HSE06+D3 run on CaHg2Cd2O4(OH)Cl in P63mc finished: magnetic moment per atom = 0.00 Bohr magnetons per atom
HSEsol run on Mg5Cd3InSe9 in P1 finished: magnetic moment per atom = 0.00 Bohr magnetons per atom
r2SCAN meta-GGA run on HfZrCu2GeSi in I4mm finished: magnetic moment per atom = 0.00 Bohr magnetons per atom
r2SCAN meta-GGA run on La5Nd2O10 in R-3m (remark: 4f moments left out) finished: magnetic moment per atom = 0.00 Bohr magnetons per atom
r2SCAN meta-GGA run on TiNiCu2 in Pmmn finished: magnetic moment per atom = 0.00 Bohr magnetons per atom
r2SCAN meta-GGA run on Ru4Ta5O18 in P42/mnm (remark: the magnetic order is undecided) finished: magnetic moment per atom = 0.11 Bohr magnetons per atom
r2SCAN meta-GGA run on WP3 in Pnma finished: magnetic moment per atom = 0.00 Bohr magnetons per atom
r2SCAN+rVV10 run on InNb5Te3 in Cm finished: magnetic moment per atom = 0.00 Bohr magnetons per atom
HSE06 hybrid DFT run on MgAlAsTe in Pna21 finished: magnetic moment per atom = 0.00 Bohr magnetons per atom
r2SCAN meta-GGA run on Ti7W6O30 in P3 (remark: the magnetic order is undecided) finished: magnetic moment per atom = 0.04 Bohr magnetons per atom
r2SCAN meta-GGA run on Cs10P2Te3 in Cmmm finished: magnetic moment per atom = 0.00 Bohr magnetons per atom
r2SCAN meta-GGA run on GdBeAlO4 in Pnma finished: magnetic moment per atom = 0.00 Bohr magnetons per atom